DFT results

Co2HfSi2 (I4/mmm, #139), Ir at the Hf position, 1 in 5 | rMS-RPBEl (remark: doubtful: it includes the strain energy of another functional's geometry) | substitution energy 3.61 eV
periclase (magnesium oxide), Co at the Mg position, 1 in 27 | optPBE-vdW (remark: doubtful: the run may have ended in a false, metastable or unconverged electronic or spin state) | substitution energy 4.70 eV
Zr2TiC (P-6m2), P substituting for C, 1 in 8 | PBEsol | substitution energy 0.17 eV
MgHgSe2 (P21/m), Cd substituting for Hg, 1 in 8 | PBEsol | substitution energy -0.50 eV
Ti2GaC (R3m, #160), B at the C position, 1 in 7 | PBEsol | substitution energy 1.46 eV
Ca2TaPt3Ge4 (C222, #21), Al at the Ge position (site 3 of 3), 1 in 12 | r²SCAN+SOC (remark: doubtful: it includes the strain energy of another functional's geometry) | substitution energy 0.59 eV
C54 TiSi2 (Fddd), Rh substituting for Ti, 1 in 12 | HSE06 | substitution energy 0.41 eV
ordered Mg0.25Hg0.5Zn0.25S (R3m, #160), Ga at the Zn position, 1 in 4 | PET-OMat-S (machine-learned potential) | substitution energy 0.46 eV
Pt2PdAu9 (P4/mmm), Cu substituting for Au (site 2 of 4), 1 in 18 | r²SCAN+D3(BJ)+SOC (remark: doubtful: it includes the strain energy of another functional's geometry) | substitution energy -0.15 eV
LuCo2Ge2 (I4/mmm, #139), Ta at the Lu position, 1 in 5 | HSE06 | substitution energy 2.75 eV
ordered Cd0.5Zn0.5GeAs2 (I-4, #82), Si at the Ge position (site 2 of 2), 1 in 8 | PBEsol | substitution energy -0.14 eV
SrMg2Ag9 (C2/m, #12), In at the Ag position (site 1 of 3), 1 in 27 | r²SCAN+D3(BJ) (remark: doubtful) | substitution energy -0.22 eV
Bi2Ge3O9 (P63/m), W substituting for Ge, 1 in 6 | r2SCAN (remark: doubtful: it includes the strain energy of another functional's geometry) | substitution energy 0.93 eV
Cr2TiNbN4 (P1, #1), S at the N position (site 5 of 8), 1 in 16 | SevenNet-l3i5 (machine-learned potential) | substitution energy 0.53 eV
paraguanajuatite (bismuth selenide), Re at the Bi position, 1 in 14 | rVV10 | substitution energy 2.47 eV
La2Zn2AsSbO2 (P4mm, #99), Al at the Zn position, 1 in 8 | r2SCAN (remark: doubtful) | substitution energy 0.53 eV
ordered La3SnTe1.5S0.5 (P-1, #2), Hf at the La position (next to 2 S, 1 Sn and 3 Te), 1 in 18 | PET-MAD-S 1.6 (machine-learned potential) | substitution energy 3.04 eV
Hf3Au2Al (Fd-3m), Ag substituting for Au, 1 in 8 | r²SCAN+D3(BJ) | substitution energy 1.04 eV
Sc4Pd2CuGa (R-3m, #166), Al at the Ga position, 1 in 4 | r2SCAN | substitution energy 0.41 eV
Ba2Au3Si (Pmm2, #25), Ga at the Au position (next to 2 Si), 1 in 12 | SevenNet-l3i5 (machine-learned potential) | substitution energy 0.21 eV
ordered Hf0.5Zr1.5Pd (P4mm, #99), In at the Pd position (next to 8 Zr), 1 in 8 | PBEsol | substitution energy 1.12 eV
L12 Ni3Fe, Al at the Ni position, 1 in 24 | r²SCAN+rVV10 | substitution energy -0.50 eV
Cs2PbCrCl6 (I4/m, #87), Ag at the Pb position, 1 in 4 | r2SCAN (remark: doubtful: it includes the strain energy of another functional's geometry) | substitution energy 0.72 eV
Ti2TaSb (P42/mmc), Hf substituting for Ta, 1 in 8 | MS-PBEl (remark: doubtful: it includes the strain energy of another functional's geometry) | substitution energy -0.14 eV